Calculated properties

Q: What does r²SCAN give for a neutral In vacancy in zinc-blende InP [F-43m] (32-atom cell)?
A: The mean outward relaxation of the nearest neighbours around the defect is -0.118 Å and the largest displacement of a host atom is 0.118 Å.

Task: estimate the r²SCAN result for the neutral Va_Sc defect (4-fold site) in monoclinic Sc₄SbS₂ [P2₁/m] (28-atom cell).
Answer: mean outward relaxation of the nearest neighbours around the defect 0.020 Å and largest displacement of a host atom 0.137 Å

Task: estimate the r²SCAN result for a neutral Ti vacancy (7-fold site) in Ti2Ni2Sn [P42/mnm] (40-atom cell).
Answer: mean outward relaxation of the nearest neighbours around the defect 0.007 Å and largest displacement of a host atom 0.124 Å

Task: estimate the r²SCAN result for a neutral Pt-on-Cu antisite in Pt2CuZn [I4/mmm] (32-atom cell).
Answer: mean outward relaxation of the nearest neighbours around the defect 0.030 Å and largest displacement of a host atom 0.053 Å

Task: estimate the r²SCAN result for the neutral Ni_Co defect in orthorhombic Co₂Pt₆Ni [Fmmm] (27-atom cell).
Answer: mean outward relaxation of the nearest neighbours around the defect 0.009 Å and largest displacement of a host atom 0.040 Å

Task: estimate the r²SCAN result for a neutral Nb vacancy (site 5 of 5) in Nb11W [Immm] (36-atom cell) (remark: doubtful: the result may have an error that comes from the set-up or the analysis).
Answer: mean outward relaxation of the nearest neighbours around the defect -0.042 Å

Q: What does r²SCAN give for the neutral Va_Rh defect (next to 4 Hf, 1 Mg and 3 Zn) in rhombohedral ordered Mg₀.₅Zn₀.₅HfRh₂ [R-3m] (32-atom cell)?
A: The mean outward relaxation of the nearest neighbours around the defect is -0.052 Å and the largest displacement of a host atom is 0.112 Å.

Q: What does r²SCAN give for a neutral C-on-Si antisite (site 2 of 3) in Hf2WSi3C6 [P3m1] (36-atom cell)?
A: The mean outward relaxation of the nearest neighbours around the defect is -0.246 Å and the largest displacement of a host atom is 0.255 Å.

Task: estimate the PBEsol result for the neutral Va_Co defect in trigonal La₇YCo₃ [P3] (33-atom cell).
Answer: mean outward relaxation of the nearest neighbours around the defect -0.006 Å and largest displacement of a host atom 0.227 Å

Task: estimate the r2SCAN+D3(BJ) result for the neutral Va_W defect (site 2 of 3) in monoclinic NbW₃S₃Se₅ [Cm] (24-atom cell) (remark: doubtful: the cell, or its vacuum, may be too small for this result).
Answer: mean outward relaxation of the nearest neighbours around the defect 0.076 Å and largest displacement of a host atom 0.520 Å

Q: What does r²SCAN give for a neutral Ru vacancy (next to 3 Pd, 2 Pt, 3 Ru and 5 Si) in Ru3PtPd2Si3 [Pm] (36-atom cell)?
A: The mean outward relaxation of the nearest neighbours around the defect is 0.010 Å and the largest displacement of a host atom is 0.229 Å.

Task: estimate the r²SCAN result for the neutral Va_Al defect (next to 12 Al, 1 La and 1 Rh) in triclinic LaRhAl₁₁ [P-1] (26-atom cell).
Answer: mean outward relaxation of the nearest neighbours around the defect -0.019 Å and largest displacement of a host atom 0.174 Å